First-principles data

Within r2SCAN+U, ZnVF5 (C2/c) (remark: elastically unstable) is found to have an elastic constant C44 of 5.1 GPa, an elastic constant C55 of 61.7 GPa, an elastic constant C66 of 13.1 GPa, an elastic constant C15 of 55.5 GPa, an elastic constant C25 of -21.1 GPa and an elastic constant C35 of -11.7 GPa.
Within r²SCAN, hexagonal Ti₆FeP₂ (P6̄2m) is found to have a nearest-neighbour Ti–Fe distance of 2.38 Å and a nearest-neighbour Ti–P distance of 2.59 Å.
rhombohedral Mg₁₂IrIn₆ (R3̄) was studied in r²SCAN, where its nearest-neighbour Mg–Ir distance equals 2.85 Å and its nearest-neighbour Mg–In distance equals 2.96 Å.
triclinic Na₂C₆O₄Br₂·4H₂O (P1̄) was studied in r2SCAN+rVV10, where its n(H 1s) per atom summed over filled states equals 0.4, its hydrogen 1s band centre (filled states only, valence band top at zero) equals -7.91 eV, its n(C 2p) per atom summed over filled states equals 2.2, its carbon 2p band centre (filled states only, valence band top at zero) equals -5.71 eV, its n(O 2p) per atom summed over filled states equals 4.8 and its oxygen 2p band centre (filled states only, valence band top at zero) equals -4.43 eV.
triclinic TlAg₂TcCl₈ (P1̄) was studied in r2SCAN+rVV10, where its mean Bader atomic volume of thallium equals 24.1 Å3, its mean Bader atomic volume of silver equals 20.3 Å3, its mean Bader atomic volume of technetium equals 12.3 Å3 and its mean Bader atomic volume of chlorine equals 26.6 Å3.
Within r²SCAN, CeAcPa2O8 (I-4m2) is found to have an energy separation between the spin-up and spin-down valence band maxima of 3.03 eV and a spin splitting between the conduction band edges of 0.01 eV.
Within r²SCAN, rhombohedral RbNa₃(NO₃)₄ (R32) is found to have a mean net atomic charge of Rb from Bader analysis of 0.90 e, a mean net atomic charge of Na from Bader analysis of 0.91 e, a mean net atomic charge of N from Bader analysis of 0.91 e and a mean net atomic charge of O from Bader analysis of -0.60 e.
Within r²SCAN, Li2BiPuS4 (P2/m) is found to have a mean Bader atomic volume of lithium of 4.1 Å3, a mean Bader atomic volume of bismuth of 21.2 Å3, a mean Bader atomic volume of plutonium of 20.1 Å3 and a mean Bader atomic volume of sulfur of 30.8 Å3.
Within r²SCAN, rhombohedral Sr₇YbIr₂O₁₂ (R32) is found to have a mean Bader atomic volume of strontium of 16.3 Å3, a mean Bader atomic volume of ytterbium of 13.5 Å3, a mean Bader atomic volume of iridium of 12.3 Å3 and a mean Bader atomic volume of oxygen of 13.9 Å3.
Within r²SCAN, tetragonal CrPdAu₂ (P4/mmm) is found to have a calculated band gap with SOC of 0.00 eV.
Within r2SCAN+rVV10, orthorhombic CsScUSe₅ (Cmcm) is found to have an elastic constant C44 of 8.4 GPa, an elastic constant C55 of 22.2 GPa and an elastic constant C66 of 20.6 GPa.
Within r2SCAN+rVV10, orthorhombic SrPdSnSb (Cmcm) is found to have a volume per atom of 26.1 Å³/atom.